Calculated properties

## Zr2CuAs4 [P-4m2]
HSE06 results
heat of formation: -0.83 eV/atom

## HfVS2Se2 [C2/m]
rVV10 results
heat of formation: -1.11 eV/atom

## Ga3AlAsSb2P [Pm]
LDA results
heat of formation: -0.24 eV/atom

## orthorhombic LuTaO$_{4}$ (lutetium orthotantalate) [Cmc2$_{1}$, No. 36]
PBEsol results
heat of formation: -3.19 eV/atom

## monoclinic InGeSn$_{4}$Te$_{6}$ [C2/m, No. 12]
PBEsol results
heat of formation: -0.25 eV/atom

## monoclinic rubidium thallium indium bromide RbTl$_{2}$InBr$_{4}$ [P2/m, No. 10]
r²SCAN results
heat of formation: -1.25 eV/atom

## trigonal Zn$_{6}$SSe$_{5}$ [P3m1, No. 156]
LDA results
remark: doubtful: it includes the strain energy of another functional's geometry
heat of formation: -0.69 eV/atom

## trigonal Li$_{2}$PbF$_{6}$ (lithium hexafluoroplumbate(IV)) [P$\bar{3}$1m, No. 162]
SevenNet-0 (machine-learned potential) results
heat of formation: -2.39 eV/atom

## hexagonal zirconium copper germanide ZrCu$_{2}$Ge [P6$_{3}$/mmc, No. 194]
PBEsol results
heat of formation: -0.37 eV/atom

## Ta3TiC2Sn2 [P3m1]
TM results
heat of formation: -0.60 eV/atom

## monoclinic strontium calcium lead telluride Sr$_{2}$CaPbTe$_{4}$ [P2/m, No. 10]
r²SCAN results
heat of formation: -1.62 eV/atom

## rhombohedral HgAsP [R3m, No. 160]
r²SCAN results
heat of formation: 0.04 eV/atom

## RbCdAs [P4/nmm]
PBEsol results
heat of formation: -0.40 eV/atom

## tetragonal intermetallic CaPtNiGa$_{2}$ [I$\bar{4}$m2, No. 119]
HSE06 results
heat of formation: -0.67 eV/atom

## Hf3Ta2NbC6 [P-3m1]
HSE06 results
remark: doubtful: it includes the strain energy of another functional's geometry
heat of formation: -0.93 eV/atom

## Na3Ir3SeS5 [Cm]
HSE06 results
heat of formation: -0.84 eV/atom

## LuGe2NbO8 [I-4]
r²SCAN results
heat of formation: -2.56 eV/atom

## orthorhombic intermetallic CaLiAuAl [Cmc2$_{1}$, No. 36]
r²SCAN+SOC results
heat of formation: -0.59 eV/atom

## InAl3As2Sb2 [Cm]
PET-MAD-S 1.6 (machine-learned potential) results
heat of formation: -0.35 eV/atom

## SbAl3P4 [P3m1]
r²SCAN results
heat of formation: -0.38 eV/atom

## CuInTe2 [I-42d]
SCAN+rVV10 results
remark: doubtful: it includes the strain energy of another functional's geometry
heat of formation: -0.28 eV/atom
experimental value: formation enthalpy -107.1 kJ/mol, or -0.2775 eV/atom

## monoclinic CsRbLi$_{2}$ZrSe$_{4}$ [P2, No. 3]
PET-OMAD-S+D3(BJ) (machine-learned potential) results
heat of formation: -1.29 eV/atom

## LaScAsTe [R3m]
r²SCAN results
heat of formation: -1.66 eV/atom

## trigonal titanium nitride Ti$_{6}$N [P$\bar{3}$1m, No. 162]
RPA@r²SCAN results
heat of formation: -0.55 eV/atom